Within r²SCAN, V8Ga3 in C2/m is found to have a formation energy of -0.2 eV per atom.
Cs3CaSn2F9 in P-3m1 was studied in r²SCAN, where its energy above the hull (EAH) equals 95 meV atom⁻¹, its E_coh equals 4.20 eV per atom, its mass density equals 4.63 g/cc and its formation energy with SOC equals -2.956 eV per atom.
Cs2HfCl2F4 in C2/m was studied in r2SCAN+rVV10, where its Hf–F nearest-neighbor distance equals 1.99 Å, its Hf–Cl nearest-neighbor distance equals 2.49 Å and its Cs–F nearest-neighbor distance equals 3.12 Å.
Within r2SCAN+U+rVV10, Rb3Mo2Cl9 in P63/mmc is found to have a second-order elastic constant C11 of 36.0 GPa, a second-order elastic constant C12 of 12.8 GPa, a second-order elastic constant C13 of 8.4 GPa, a second-order elastic constant C33 of 30.6 GPa and a second-order elastic constant C44 of 3.4 GPa.